[r2SCAN+U] Li2CoRh2O6 (lithium cobalt rhodium oxide) (C2/m): electron effective mass along the b axis = 2.6 m₀